Relaxed structures from a DFT study of Ti substituting for Co at the coincidence interface of B20 CoSi(001) with O-terminated α-quartz SiO2(0001)

They can include metastable forms and reference structures, such as a clean host or a free molecule. Learned potentials proposed many of the starting structures, and made any amorphous part.

A periodic cell (Co80O84Si116Ti), relaxed in r2SCAN with the first 53 atoms held:
281
Lattice="8.7644 0 0 -4.3822 17.5288 0 0.4487 0.4788 22.386" pbc="T T T"
Si 4.961 2.106 0.055
Si 5.24 7.024 0.192
Co 1.742 8.999 0.379
Si 0.798 11.449 0.407
Si 0.875 2.585 0.453
Si -3.545 15.672 0.505
Si 0.904 15.664 0.513
Co 1.72 0.313 0.612
Co 6.08 4.742 0.554
Co 1.71 4.808 0.555
Si 0.775 6.864 0.585
Co 6.117 9.206 0.722
Co 1.696 13.531 0.729
Co 6.09 0.322 0.773
Co -2.66 13.545 0.801
Si -0.496 4.602 1.247
Si 8.269 0.207 1.279
Si -0.508 8.976 1.32
Si 3.877 13.313 1.329
Si 3.868 0.141 1.441
Co 3.057 2.437 1.383
Si 3.843 4.599 1.356
Co -1.408 6.84 1.446
Co 3.075 6.915 1.446
Si 3.875 9.056 1.356
Co -1.292 11.284 1.366
Si -0.504 13.457 1.439
Co 7.423 2.461 1.516
Co 2.893 11.208 1.535
Co -1.381 15.606 1.588
Co 3.031 15.618 1.562
Si 5.923 9.866 20.24
Si 1.779 1.91 20.289
Si 1.935 6.838 20.293
Si 1.665 12.05 20.29
Si -2.712 14.77 20.303
Si 1.408 17.558 20.334
Si 5.902 5.007 20.362
O 5.599 11.293 20.96
O 2.257 5.487 21.055
O 2.32 0.68 21.152
O 5.605 1.396 21.216
O 0.958 2.953 21.24
O -2.026 13.551 21.185
O 5.63 6.295 21.336
O 5.339 15.816 21.296
O 1.158 16.252 21.252
O 1.503 8 21.426
O 6.083 8.739 21.401
O 1.635 10.843 21.438
O 1.351 13.187 21.415
O 6.093 3.86 21.544
Si -2.283 12.115 22.076
Co 0.843 1.565 2.683
Co 5.199 1.592 2.727
Si 1.706 3.798 2.676
Si 6.042 3.797 2.651
Co 0.837 5.945 2.708
Co 5.191 5.956 2.684
Si 1.689 8.201 2.694
Si 6.042 8.175 2.73
Co 0.756 10.285 2.697
Co 5.197 10.338 2.792
Si -2.734 12.511 2.778
Si 1.661 12.564 2.793
Co 0.808 14.723 2.84
Co 5.154 14.709 2.782
Si -2.719 16.941 2.782
Si 1.69 16.94 2.811
Si 3.061 1.582 3.548
Si -1.327 5.954 3.527
Si 3.075 5.983 3.534
Si -1.356 10.354 3.546
Si 7.447 1.586 3.56
Co -0.406 3.728 3.595
Co 3.945 3.717 3.592
Co -0.445 8.1 3.619
Co 3.942 8.119 3.639
Si 3.043 10.354 3.587
Si -1.348 14.729 3.643
Si 3.043 14.729 3.633
Co -0.459 12.479 3.672
Co 3.914 12.479 3.688
Co -0.445 16.87 3.695
Co 3.948 16.883 3.675
Co 1.753 4.644 4.835
Co 1.741 0.267 4.938
Co 6.152 0.265 4.943
Si 0.874 2.38 4.926
Si 5.276 2.4 4.925
Co 6.139 4.626 4.861
Si 0.881 6.785 4.926
Si 5.265 6.767 4.922
Co 1.733 9.03 4.891
Co 6.105 9.017 4.904
Co -2.659 13.406 4.947
Si 0.855 11.163 4.967
Si 5.242 11.17 4.992
Co 1.733 13.397 4.97
Si -3.532 15.553 5.012
Si 0.872 15.562 5.027
Si -0.5 4.596 5.737
Si 3.908 4.586 5.717
Si -0.525 8.979 5.747
Si 3.87 0.199 5.828
Si 8.266 0.203 5.829
Co 3.054 2.403 5.79
Co 7.412 2.457 5.809
Co -1.356 6.811 5.779
Co 3.016 6.826 5.795
Si 3.869 8.975 5.772
Co -1.384 11.218 5.844
Si -0.511 13.362 5.813
Si 3.864 13.354 5.827
Co 2.968 11.223 5.857
Co -1.388 15.622 5.862
Co 3.004 15.617 5.876
Si 1.707 3.75 6.915
Co 0.785 1.538 7.117
Co 5.211 1.517 7.053
Co 0.851 5.89 7.095
Co 5.231 5.899 7.06
Si 1.702 8.127 7.149
Si 6.069 8.146 7.101
Co 0.813 10.243 7.071
Co 5.16 10.289 7.114
Co 0.819 14.688 7.129
Si 6.11 3.725 7.182
Si -2.728 12.539 7.204
Co 5.148 14.704 7.154
Si -2.716 16.908 7.207
Si 1.694 16.944 7.282
Si 1.647 12.49 7.351
Si 7.36 1.519 7.944
Co 3.955 3.743 7.915
Si -1.264 5.991 7.941
Si 3.088 5.966 7.93
Co -0.447 8.095 7.946
Si 2.992 10.286 7.939
Si -1.358 14.67 7.892
Co -0.361 3.719 8.011
Co 3.917 8.086 8.039
Si -1.25 10.418 8.027
Co 3.897 12.482 8.022
Co -0.536 12.571 8.031
Si 2.945 14.674 7.958
Si 3.159 1.599 8.055
Co -0.425 16.849 8.125
Co 3.897 16.908 8.138
Co 1.745 0.301 9.216
Co 6.219 4.726 9.216
Co 6.133 9.065 9.17
Ti 1.748 4.304 9.26
Si 5.321 6.813 9.323
Co -2.73 13.379 9.346
Si 0.825 6.793 9.447
Co 1.767 8.907 9.409
Co 1.692 16.023 9.434
Co 0.678 11.101 9.45
Si 5.231 11.119 9.452
Co 5.35 0.863 9.596
Si 0.543 2.082 9.63
Co 1.859 13.34 9.593
Co 7.113 2.608 9.844
Co 3.929 14.987 9.847
Si -2.726 15.667 9.755
Co -0.52 14.929 9.926
Si 4.141 4.682 9.965
Si -0.504 9.141 9.996
Co 2.916 11.085 9.976
Co 2.963 2.48 10.094
Co 2.978 6.641 10.197
Co -1.349 7.048 10.181
Si 4.009 9.025 10.16
Si 3.129 17.638 10.223
Si -0.553 4.817 10.284
Si -0.811 12.61 10.377
Si -0.832 17.37 10.473
Si 4.054 12.918 10.585
Si 1.687 14.761 11.277
Si 5.61 2.099 11.414
Si 1.577 10.009 11.414
Si 1.808 5.044 11.515
O 4.053 8.1 11.602
O 3.727 17.64 11.781
O 4.221 2.778 12.039
O 0.108 5.011 12.029
O 7.094 6.913 12.043
O -1.175 12.201 11.951
O 0.185 14.96 12.016
O -1.123 17.155 12.113
O 0.112 9.96 12.208
O 4.282 12.752 12.214
O 2.572 14.73 12.658
O 6.471 1.869 12.806
O 2.473 9.748 12.777
O 2.498 4.579 12.915
Si -0.76 6.083 13.024
Si 7.824 0.999 13.114
Si 3.595 8.631 13.09
Si -0.572 11.179 13.055
Si -0.46 16.035 13.083
Si 3.66 13.739 13.331
Si 3.605 3.492 13.381
O 0.306 1.939 13.571
O 0.399 6.921 13.764
O 4.811 9.312 13.862
O 0.515 12.001 13.919
O 4.811 14.657 13.948
O 2.976 7.43 13.974
O -1.617 10.445 14.016
O 0.635 16.79 13.975
O 7.258 5.107 14.063
O -1.434 15.21 14.057
O 2.869 2.345 14.225
O 4.74 4.271 14.183
O 3.126 17.55 14.357
O 2.98 12.836 14.473
Si 1.383 2.038 14.795
Si 1.62 7.087 14.801
Si 6.027 9.653 14.851
Si -2.674 14.632 14.91
Si 6.08 4.585 15.023
Si 1.616 12.239 15.076
Si 1.765 17.081 15.085
O 1.44 0.611 15.52
O 6.551 8.268 15.519
O -2.404 13.133 15.471
O 1.846 5.734 15.635
O 1.029 3.22 15.841
O 6.539 3.225 15.752
O 1.248 8.298 15.794
O 1.991 10.838 15.769
O 2.101 15.716 15.868
O 5.55 10.653 16.026
O 5.629 0.731 16.067
O 5.756 5.76 16.081
O 1.037 13.294 16.162
O -2.988 15.563 16.176
Si 5.873 12.113 16.639
Si 1.41 4.563 16.661
Si 6.078 7.225 16.677
Si 1.478 9.617 16.678
Si -3.031 17.075 16.722
Si 6.001 2.123 16.815
Si 1.471 14.665 16.918
O 4.7 7.768 17.321
O 0.071 10.038 17.349
O 4.504 12.618 17.325
O 4.688 2.714 17.532
O 0.075 4.994 17.463
O 4.34 17.24 17.524
O 0.154 15.327 17.558
O -1.716 17.269 17.635
O 2.663 4.374 17.66
O -1.704 11.979 17.741
O 7.253 7.092 17.785
O 2.59 9.332 17.804
O 7.187 1.866 17.873
O 2.6 14.338 18.029
Si 3.797 8.487 18.445
Si -0.648 10.975 18.443
Si 3.769 3.586 18.536
Si -0.549 6.021 18.543
Si -0.677 16.37 18.48
Si 8.163 0.797 18.595
Si 3.776 13.364 18.556
O 0.703 1.55 19.131
O 0.344 17.44 19.128
O 0.46 11.848 19.239
O 4.736 4.638 19.331
O 0.65 6.792 19.286
O 4.719 9.535 19.252
O 4.906 14.186 19.34
O 3.205 7.392 19.455
O -1.434 9.999 19.467
O 3.058 12.26 19.518
O -1.506 15.446 19.502
O 3.049 2.632 19.587
O 7.298 5.192 19.592
O 2.915 17.574 19.735

A periodic cell (Co80O84Si116Ti, net moment 17.1 μB), relaxed in r2SCAN with the first 53 atoms held:
281
Lattice="8.7644 0 0 -4.3822 17.5288 0 0.4487 0.4788 22.386" pbc="T T T"
Si 4.961 2.106 0.055
Si 5.24 7.024 0.192
Co 1.742 8.999 0.379
Si 0.798 11.449 0.407
Si 0.875 2.585 0.453
Si -3.545 15.672 0.505
Si 0.904 15.664 0.513
Co 1.72 0.313 0.612
Co 6.08 4.742 0.554
Co 1.71 4.808 0.555
Si 0.775 6.864 0.585
Co 6.117 9.206 0.722
Co 1.696 13.531 0.729
Co 6.09 0.322 0.773
Co -2.66 13.545 0.801
Si -0.496 4.602 1.247
Si 8.269 0.207 1.279
Si -0.508 8.976 1.32
Si 3.877 13.313 1.329
Si 3.868 0.141 1.441
Co 3.057 2.437 1.383
Si 3.843 4.599 1.356
Co -1.408 6.84 1.446
Co 3.075 6.915 1.446
Si 3.875 9.056 1.356
Co -1.292 11.284 1.366
Si -0.504 13.457 1.439
Co 7.423 2.461 1.516
Co 2.893 11.208 1.535
Co -1.381 15.606 1.588
Co 3.031 15.618 1.562
Si 5.923 9.866 20.24
Si 1.779 1.91 20.289
Si 1.935 6.838 20.293
Si 1.665 12.05 20.29
Si -2.712 14.77 20.303
Si 1.408 17.558 20.334
Si 5.902 5.007 20.362
O 5.599 11.293 20.96
O 2.257 5.487 21.055
O 2.32 0.68 21.152
O 5.605 1.396 21.216
O 0.958 2.953 21.24
O -2.026 13.551 21.185
O 5.63 6.295 21.336
O 5.339 15.816 21.296
O 1.158 16.252 21.252
O 1.503 8 21.426
O 6.083 8.739 21.401
O 1.635 10.843 21.438
O 1.351 13.187 21.415
O 6.093 3.86 21.544
Si -2.283 12.115 22.076
Co 0.814 1.569 2.7
Si 1.701 3.802 2.695
Si 6.034 3.774 2.685
Co 0.806 5.928 2.731
Co 5.169 5.916 2.717
Si 6.025 8.15 2.747
Si 1.685 8.174 2.708
Co 0.768 10.277 2.667
Co 5.182 1.574 2.752
Co 5.171 10.333 2.792
Si -2.741 12.512 2.775
Si 1.654 12.56 2.797
Co 5.143 14.702 2.797
Si -2.724 16.949 2.776
Si 1.689 16.937 2.81
Co 0.788 14.715 2.851
Si -1.34 5.963 3.536
Si -1.372 10.349 3.534
Si 3.041 1.599 3.559
Si 7.434 1.588 3.574
Co -0.426 3.716 3.645
Co 3.932 3.718 3.623
Si 3.041 5.973 3.554
Co -0.441 8.112 3.634
Co 3.924 8.106 3.647
Si 3.03 10.343 3.586
Si -1.365 14.732 3.642
Si 3.032 14.739 3.631
Co -0.456 12.473 3.671
Co 3.904 12.484 3.707
Co -0.434 16.878 3.716
Co 3.939 16.893 3.683
Co 1.73 0.295 4.921
Co 1.737 4.642 4.89
Co 6.125 4.631 4.858
Si 0.854 6.776 4.949
Si 5.233 6.768 4.948
Co 6.082 9.021 4.903
Co 1.709 9.054 4.896
Co -2.679 13.416 4.938
Co 6.117 0.291 4.951
Si 0.873 2.416 4.972
Si 5.234 2.414 4.962
Si 0.826 11.166 4.98
Si 5.233 11.173 4.991
Co 1.714 13.401 4.959
Si -3.55 15.566 5.006
Si 0.841 15.557 5.067
Si 8.239 0.209 5.843
Co 7.359 2.471 5.814
Si -0.511 4.615 5.759
Si 3.868 4.589 5.765
Co -1.391 6.834 5.789
Co 2.983 6.834 5.815
Si -0.549 8.992 5.758
Si 3.847 8.966 5.785
Co -1.399 11.228 5.833
Si -0.52 13.371 5.824
Si 3.849 13.38 5.829
Co -1.408 15.646 5.835
Si 3.849 0.22 5.853
Co 3.017 2.437 5.85
Co 2.935 11.243 5.865
Co 2.965 15.632 5.869
Co 0.768 1.547 7.1
Co 5.221 1.506 7.09
Si 1.686 3.748 7.145
Co 0.82 5.916 7.099
Co 5.182 5.903 7.081
Si 6.033 8.143 7.123
Co 0.802 10.255 7.096
Co 5.13 10.297 7.115
Co 5.153 14.732 7.135
Si 6.087 3.74 7.219
Si 1.677 8.133 7.17
Si -2.748 12.548 7.201
Co 0.796 14.678 7.22
Si -2.708 16.965 7.212
Si 1.663 16.934 7.345
Si 1.628 12.488 7.377
Si -1.435 14.674 7.832
Si 7.451 6.011 7.95
Si 2.98 14.697 7.941
Si 7.411 1.528 7.996
Co 3.937 3.733 7.972
Co -0.429 3.797 7.961
Si 3.028 5.957 7.95
Co -0.471 8.13 7.964
Si 2.978 10.304 7.958
Si -1.293 10.398 7.969
Co 3.897 12.478 8.002
Si 3.171 1.596 8.052
Co 3.878 8.083 8.063
Co -0.58 12.587 8.061
Co 3.93 16.904 8.15
Co -0.508 16.799 8.251
Co 1.715 0.47 9.249
Co 6.158 4.745 9.25
Co 6.108 9.078 9.193
Co 1.7 4.65 9.295
Si 5.296 6.837 9.352
Co 1.721 8.964 9.385
Co -2.738 13.431 9.391
Co 1.725 15.997 9.447
Si 0.696 2.457 9.534
Si 0.807 6.83 9.461
Si 5.158 11.121 9.453
Co 1.906 13.389 9.535
Si -2.847 15.776 9.516
Co 5.442 0.884 9.627
Co 0.604 11.185 9.565
Co 7.143 2.697 9.848
Si 4.027 4.742 9.94
Co 3.911 14.964 9.87
Si -0.527 9.132 10.038
Co 2.92 11.109 10.008
Ti -0.189 14.5 10.034
Co 3.039 2.514 10.215
Si -0.513 4.745 10.202
Co 2.956 6.709 10.241
Co -1.337 7.012 10.15
Si 3.972 9.046 10.163
Si 3.182 17.607 10.213
Si -1.371 11.95 10.38
Si -0.856 17.657 10.501
Si 4.029 12.923 10.658
Si 2.007 14.831 11.294
Si 5.7 2.169 11.423
Si 1.879 5.138 11.442
Si 1.656 10.057 11.483
O 4.02 8.068 11.584
O 3.801 17.701 11.755
O 0.19 4.96 11.916
O 4.27 2.844 11.995
O 7.108 6.814 12.028
O -1.442 11.917 12.045
O 0.284 14.837 11.956
O -1.127 16.973 12.005
O 0.211 9.935 12.307
O 4.3 12.773 12.283
O 6.486 1.866 12.841
O 2.517 4.566 12.829
O 2.564 9.75 12.833
O 2.617 14.764 12.799
Si -0.699 5.997 12.965
Si -0.405 15.926 13.01
Si 7.855 1.008 13.11
Si 3.658 8.602 13.103
Si -0.562 11.097 13.137
Si 3.635 3.522 13.349
Si 3.699 13.733 13.428
O 0.334 1.942 13.581
O 0.478 6.839 13.684
O 4.947 9.244 13.797
O 0.493 12.086 13.865
O 0.667 16.745 13.872
O 7.346 5.019 14.031
O 3.037 7.419 14.011
O 4.854 14.642 14.041
O -1.358 15.094 14.001
O 4.774 4.302 14.143
O 2.901 2.365 14.187
O -1.451 10.335 14.221
O 3.144 17.526 14.327
O 2.983 12.818 14.536
Si 1.427 2.03 14.787
Si 1.646 7.052 14.775
Si 6.069 9.587 14.896
Si -2.583 14.585 14.929
Si 6.135 4.543 14.982
Si 1.766 17.053 15.023
Si 1.575 12.247 15.067
O 1.494 0.591 15.493
O -2.361 13.078 15.485
O 1.855 5.705 15.622
O 6.558 8.208 15.577
O 6.538 3.163 15.702
O 1.883 10.817 15.726
O 1.218 8.258 15.754
O 2.081 15.696 15.828
O 1.071 3.188 15.853
O 5.597 0.697 15.999
O 5.5 10.612 16.012
O 5.826 5.695 16.067
O 0.999 13.293 16.163
O -2.828 15.554 16.182
Si 1.464 9.571 16.649
Si 5.879 12.058 16.638
Si 1.436 4.541 16.663
Si 6.092 7.149 16.707
Si -2.97 17.069 16.711
Si 5.999 2.071 16.772
Si 1.469 14.66 16.906
O 4.528 12.596 17.334
O 4.708 7.669 17.35
O 0.093 9.949 17.407
O 4.713 2.678 17.53
O 0.101 4.95 17.478
O 4.395 17.202 17.513
O 2.705 4.366 17.641
O 0.173 15.335 17.571
O -1.68 17.307 17.645
O 2.647 9.306 17.708
O -1.693 11.898 17.725
O 7.204 1.793 17.801
O 7.259 7.036 17.817
O 2.62 14.326 17.99
Si 3.816 8.469 18.426
Si 3.794 3.565 18.525
Si -0.626 10.932 18.458
Si 3.786 13.356 18.548
Si -0.668 16.376 18.486
Si 8.181 0.759 18.573
Si -0.528 5.976 18.56
O 0.694 1.54 19.136
O 0.346 17.448 19.134
O 4.747 9.533 19.214
O 0.472 11.845 19.223
O 4.756 4.628 19.312
O 0.667 6.773 19.271
O 4.907 14.187 19.336
O 3.199 7.423 19.468
O -1.412 9.993 19.511
O 3.059 12.266 19.518
O -1.512 15.451 19.493
O 3.047 2.632 19.577
O 7.322 5.162 19.624
O 2.912 17.559 19.715

A periodic cell (Co80O84Si116Ti, net moment 19.6 μB), relaxed in r2SCAN with the first 53 atoms held:
281
Lattice="8.7644 0 0 -4.3822 17.5288 0 0.4487 0.4788 22.386" pbc="T T T"
Si 4.961 2.106 0.055
Si 5.24 7.024 0.192
Co 1.742 8.999 0.379
Si 0.798 11.449 0.407
Si 0.875 2.585 0.453
Si -3.545 15.672 0.505
Si 0.904 15.664 0.513
Co 1.72 0.313 0.612
Co 6.08 4.742 0.554
Co 1.71 4.808 0.555
Si 0.775 6.864 0.585
Co 6.117 9.206 0.722
Co 1.696 13.531 0.729
Co 6.09 0.322 0.773
Co -2.66 13.545 0.801
Si -0.496 4.602 1.247
Si 8.269 0.207 1.279
Si -0.508 8.976 1.32
Si 3.877 13.313 1.329
Si 3.868 0.141 1.441
Co 3.057 2.437 1.383
Si 3.843 4.599 1.356
Co -1.408 6.84 1.446
Co 3.075 6.915 1.446
Si 3.875 9.056 1.356
Co -1.292 11.284 1.366
Si -0.504 13.457 1.439
Co 7.423 2.461 1.516
Co 2.893 11.208 1.535
Co -1.381 15.606 1.588
Co 3.031 15.618 1.562
Si 5.923 9.866 20.24
Si 1.779 1.91 20.289
Si 1.935 6.838 20.293
Si 1.665 12.05 20.29
Si -2.712 14.77 20.303
Si 1.408 17.558 20.334
Si 5.902 5.007 20.362
O 5.599 11.293 20.96
O 2.257 5.487 21.055
O 2.32 0.68 21.152
O 5.605 1.396 21.216
O 0.958 2.953 21.24
O -2.026 13.551 21.185
O 5.63 6.295 21.336
O 5.339 15.816 21.296
O 1.158 16.252 21.252
O 1.503 8 21.426
O 6.083 8.739 21.401
O 1.635 10.843 21.438
O 1.351 13.187 21.415
O 6.093 3.86 21.544
Si -2.283 12.115 22.076
Co 0.809 1.561 2.697
Si 1.698 3.799 2.691
Si 6.029 3.772 2.68
Co 0.804 5.927 2.73
Co 5.167 5.916 2.713
Si 6.025 8.15 2.745
Si 1.686 8.173 2.706
Co 0.769 10.276 2.667
Co 5.176 1.574 2.751
Co 5.172 10.335 2.793
Si -2.742 12.512 2.774
Si 1.655 12.558 2.793
Co 5.14 14.703 2.799
Si -2.729 16.945 2.784
Si 1.679 16.93 2.801
Co 0.785 14.71 2.851
Si -1.342 5.961 3.533
Si -1.37 10.348 3.535
Si 3.028 1.59 3.559
Si 7.428 1.588 3.567
Co -0.425 3.714 3.638
Co 3.926 3.713 3.619
Si 3.04 5.972 3.551
Co -0.44 8.109 3.633
Co 3.926 8.106 3.644
Si 3.03 10.343 3.585
Si -1.367 14.731 3.641
Si 3.028 14.735 3.631
Co -0.449 12.466 3.671
Co 3.898 12.483 3.714
Co -0.439 16.882 3.705
Co 3.92 16.88 3.705
Co 1.702 0.283 4.931
Co 6.12 0.281 4.933
Si 5.223 2.411 4.949
Co 1.73 4.638 4.879
Co 6.12 4.632 4.853
Si 0.854 6.773 4.949
Si 5.231 6.766 4.943
Co 1.716 9.049 4.891
Co 6.083 9.021 4.901
Co -2.682 13.412 4.935
Si 0.858 2.401 4.972
Si 0.83 11.156 4.983
Si 5.236 11.172 4.994
Co 1.73 13.408 4.964
Si -3.558 15.558 5.021
Si 0.842 15.562 5.05
Si 3.814 0.209 5.84
Co 2.99 2.435 5.836
Co 7.347 2.47 5.788
Si -0.512 4.611 5.753
Si 3.861 4.584 5.757
Co -1.395 6.823 5.779
Co 2.99 6.828 5.805
Si -0.55 8.984 5.761
Si 3.85 8.963 5.784
Co -1.395 11.214 5.842
Si -0.519 13.36 5.799
Si 3.849 13.378 5.846
Co -1.423 15.635 5.831
Si 8.235 0.224 5.85
Co 2.937 11.244 5.873
Co 2.957 15.646 5.899
Co 0.769 1.536 7.131
Co 5.174 1.508 7.053
Si 1.689 3.756 7.137
Co 0.834 5.91 7.092
Co 5.18 5.893 7.075
Si 6.043 8.139 7.115
Co 0.813 10.235 7.086
Co 5.128 10.292 7.112
Si 6.072 3.741 7.198
Si 1.69 8.122 7.161
Si -2.744 12.53 7.195
Co 0.836 14.67 7.161
Co 5.111 14.714 7.168
Si -2.768 16.914 7.267
Si 1.649 16.939 7.342
Si 1.653 12.491 7.408
Si -1.425 14.635 7.773
Si 7.348 1.613 7.938
Si 3.033 5.952 7.944
Si 7.455 5.993 7.935
Co -0.458 8.101 7.945
Si 3.113 1.575 8.031
Co 3.923 3.72 7.959
Co -0.421 3.797 7.952
Si 2.991 10.3 7.969
Si -1.26 10.412 8.035
Co 3.914 12.481 8.024
Co -0.553 12.569 8.005
Co 3.893 8.077 8.061
Si 3.015 14.722 8.081
Co -0.526 16.817 8.165
Co 3.836 16.939 8.198
Co 6.175 4.713 9.239
Co 6.122 9.062 9.176
Co 1.71 0.378 9.336
Co 1.74 4.633 9.319
Si 5.303 6.82 9.343
Si 0.828 6.817 9.442
Co 1.743 8.938 9.381
Co -2.732 13.426 9.364
Si 0.818 2.5 9.511
Co 0.68 11.131 9.491
Si 5.246 11.13 9.467
Co 1.646 15.986 9.519
Co 5.677 0.767 9.551
Co 1.918 13.391 9.619
Co -0.299 14.602 9.655
Si -2.354 15.694 9.758
Co 7.278 2.702 9.889
Si 4.052 4.733 9.924
Si -0.53 9.101 10.012
Co 2.957 11.099 10.011
Co -1.332 6.986 10.117
Si 8.139 0.645 10.171
Co 3.119 2.438 10.209
Si -0.473 4.76 10.196
Co 2.985 6.71 10.236
Si 4.011 9.063 10.168
Si -0.907 12.493 10.39
Si 4.098 12.955 10.545
Si -0.619 17.495 10.472
Ti 3.929 15.617 10.553
Si 5.778 2.134 11.358
Si 1.542 10.074 11.434
Si 1.423 14.731 11.357
Si 1.901 5.173 11.459
O 4.032 8.107 11.6
O 3.906 17.542 11.783
O 4.339 2.815 11.947
O 0.223 5.035 11.941
O 7.048 6.796 11.974
O -1.227 12.17 11.98
O -0.884 17.034 12.06
O 4.373 12.813 12.203
O 0.108 9.95 12.284
O 2.876 14.907 12.292
O 0.404 14.792 12.632
O 6.451 1.673 12.792
O 2.538 4.496 12.793
O 2.472 9.779 12.77
Si -0.815 5.956 12.946
Si 7.822 0.869 13.129
Si 3.468 8.554 13.082
Si -0.751 11.079 13.074
Si 3.58 13.74 13.248
Si -0.474 16.008 13.245
Si 3.623 3.416 13.302
O 0.237 1.866 13.615
O 2.709 7.296 13.748
O -1.964 10.284 13.738
O 7.179 4.849 13.833
O 0.148 6.81 13.909
O 2.834 2.224 14.032
O -1.726 15.309 13.976
O 4.571 9.051 14.115
O 2.498 12.897 14.061
O 0.107 11.816 14.216
O 4.567 14.54 14.2
O 4.671 4.138 14.256
O 0.401 16.841 14.303
O 3.059 17.368 14.298
Si 1.399 1.994 14.751
Si 1.474 7.068 14.775
Si 5.894 9.578 14.849
Si 6.081 4.507 14.954
Si 1.415 12.232 15.05
Si -2.793 14.631 14.972
Si 1.737 17.049 15.178
O 1.464 0.587 15.512
O -2.39 13.152 15.495
O 6.593 8.307 15.567
O 1.798 5.786 15.685
O 1.246 8.383 15.671
O 2.039 10.916 15.746
O 1.136 3.22 15.769
O 6.583 3.22 15.78
O 5.842 5.775 15.918
O 2.119 15.673 15.913
O 5.53 10.673 15.977
O 5.781 0.726 16.186
O 1 13.298 16.189
O -3.025 15.56 16.255
Si 6.133 7.186 16.645
Si 1.532 9.651 16.616
Si 5.879 12.104 16.634
Si 1.435 4.546 16.654
Si -3.048 17.091 16.746
Si 6.051 2.158 16.879
Si 1.455 14.646 16.96
O 4.509 12.618 17.322
O 4.762 7.666 17.353
O 0.149 10.044 17.361
O 4.698 2.714 17.539
O 0.098 4.874 17.499
O 4.301 17.308 17.494
O 2.701 4.38 17.635
O 0.143 15.343 17.571
O 7.315 7.005 17.73
O 2.679 9.291 17.68
O -1.695 11.934 17.721
O -1.738 17.287 17.664
O 7.204 1.971 17.983
O 2.574 14.301 18.071
Si 3.837 8.453 18.416
Si -0.623 10.959 18.441
Si 3.778 3.59 18.538
Si -0.517 5.952 18.539
Si -0.688 16.384 18.494
Si 8.156 0.828 18.616
Si 3.778 13.344 18.567
O 0.721 1.537 19.134
O 0.338 17.451 19.134
O 4.743 9.524 19.222
O 0.459 11.865 19.236
O 4.743 4.649 19.321
O 0.672 6.754 19.26
O 4.907 14.18 19.34
O 3.196 7.415 19.451
O -1.423 9.997 19.47
O 3.071 12.233 19.53
O -1.507 15.45 19.51
O 3.044 2.646 19.587
O 7.308 5.179 19.609
O 2.914 17.567 19.732
